monoclinic Th(SeO3)(SeO4) (P2_1/c); r2SCAN; calculated band gap: 4.78 eV